DFT (r2SCAN) run on RuSi2 (Cmce) finished: static relative permittivity = 34.4
DFT (r2SCAN) run on Sr3P6O6N8 (P-3) finished: r.m.s. amplitude of thermal vibration of Sr along the c-axis at T = 298 K = 0.094 Å, root mean square atomic displacement (Sr, ⊥ c, 298 K) = 0.101 Å, r.m.s. amplitude of thermal vibration of P along the c-axis at T = 298 K = 0.066 Å, root mean square atomic displacement (P, ⊥ c, 298 K) = 0.061 Å, r.m.s. amplitude of thermal vibration of O along the c-axis at T = 298 K = 0.075 Å, root mean square atomic displacement (O, ⊥ c, 298 K) = 0.091 Å
r²SCAN+U and HSE06 run on MnInAlF6 (manganese indium aluminum fluoride) (P312) finished: static relative permittivity = 12.8
r²SCAN+U run on columbite MnNb2O6, 300 K finished: cutoff frequency for 50% of the phonon heat transport = 68 1/cm, cutoff frequency for 90% of the phonon heat transport = 188 1/cm
DFT (r2SCAN) run on Mg30CdZnO32 (P4/mmm), at 300 K finished: median mean free path (MFP) of heat-conducting phonons = 330 nm, median group velocity vg of the heat carriers = 5.9 km/s, median lifetime of heat-carrying phonons = 57 ps
DFT (r2SCAN) run on Y3ScS6 (yttrium scandium sulfide) (R-3) finished: F_vib(50 K) = 37 meV atom⁻¹, F_vib(100 K) = 35 meV atom⁻¹, F_vib(200 K) = 19 meV atom⁻¹, F_vib(298 K) = -7 meV atom⁻¹, F_vib(600 K) = -127 meV atom⁻¹, F_vib(1000 K) = -346 meV atom⁻¹
r²SCAN + spin-orbit coupling run on Na2PtO3 (Fddd), electrons finished: S (300 K, doping 1e+18 cm⁻³) = -637 μV K⁻¹, S (300 K, doping 1e+19 cm⁻³) = -440 μV K⁻¹, S (300 K, doping 1e+20 cm⁻³) = -248 μV K⁻¹, S (300 K, doping 1e+21 cm⁻³) = -94 μV K⁻¹
r²SCAN+U run on ZnMnSnO4 (zinc manganese tin oxide) (P4122), 300 K finished: frequency below which phonons contribute 50% of κL in 100 nm grains = 62 1/cm, frequency below which phonons contribute 90% of κL in 100 nm grains = 154 1/cm
r²SCAN + spin-orbit coupling run on Ba3Nb6Si4O26 (P-62m), free holes (remark: The holes are so heavy that they may hop rather than move in bands, which the calculation assumes) finished: S (600 K, doping 1e+18 cm⁻³) = 811 μV K⁻¹, S (600 K, doping 1e+19 cm⁻³) = 613 μV K⁻¹, S (600 K, doping 1e+20 cm⁻³) = 414 μV K⁻¹, S (600 K, doping 1e+21 cm⁻³) = 210 μV K⁻¹
DFT (r2SCAN) run on Co5Al4Si (cobalt aluminum silicide) (P4/mmm) finished: rms atomic displacement of cobalt per Cartesian direction at 0 K = 0.037 Å, rms atomic displacement of aluminum per Cartesian direction at 0 K = 0.045 Å, rms atomic displacement of silicon per Cartesian direction at 0 K = 0.045 Å
r²SCAN+rVV10 run on Ca3Se2S (Immm), at 300 K finished: third-order anharmonic force in classically sampled thermal configurations as a percent of the harmonic force = 17, percentage contribution of four-phonon processes to the scattering of heat-carrying phonons = 9, percentage of κ_lat carried by phonon coherences = 1
r²SCAN+rVV10 run on Ga4GeSb2Se (I-42m) finished: specific heat cv at 298 K = 0.280 kJ/(kg K)